Computed values

1. α-alumina, substitutional Si on the Al site, charge 0, spin 1/2, about C3 symmetry, nucleus: Al with 6 O at 1.84 to 1.98 Å, 3.37 Å from the atom with the most spin, mean of 3 alike: DD-PBE0 on HSE06 geometries (remark: this charge is never the stable one) ²⁷Al quadrupolar coupling constant 2.67 MHz, spin density integrated over the atom's Voronoi cell 0.004 electrons
2. wurtzite aluminum nitride (P6$_3$mc), nitrogen–aluminum divacancy, charge -1, spin 1/2, about Cs symmetry, nucleus: Al with 4 N at 1.88 to 1.90 Å, 3.02 Å from the atom with the most spin, mean of 2 alike: DD-PBE0 on HSE06 geometries ²⁷Al quadrupolar coupling constant -2.22 MHz, spin density integrated over the atom's Voronoi cell 0.002 electrons